Formula & System & Functional & Remark & Result \\
\hline
Si(111)(2×2) + 3.9 Br/nm², adsorbed on the bare adatom–rest-atom surface & reaction 1/2 Br2(g) → Br(surface), lateral cell area of 1.53 nm² & RPBE//r²SCAN+rVV10 & r2SCAN+rVV10 missed its lab check on metals & ΔEr averaged over coverage from 0 to this value -1.99 eV; mean energy change of the reaction on going from 2.6 nm⁻² to this coverage -2.04 eV \\
Ag(100) surface carrying 3.0 adsorbed fluorine atoms per nm², with no termination before adsorption & reaction F(g) → F(surface), lateral cell area of 1.33 nm² & r²SCAN+rVV10 & this method missed its lab check & ΔEr averaged over coverage from 0 to this value -3.91 eV \\